TaMo3S4Se4, Te_S (site 2 of 4) in a sheet, 1 in 12 by vdW-DF-C09 → electronic density of states near the Fermi level (within about 0.4 eV) 0.358 states/eV per atom